Computed values

1. m-zirconia, W atom occupying a Zr lattice site, M_tot = 1 μ_B at q = +1, M_tot = 2 μ_B at q = 0: HSE06 hybrid DFT (remark: the host also self-traps holes; such barriers missed their lab check, and real ones can be far lower) Marcus-theory energy barrier to hole capture, initial charge 0 1.71 eV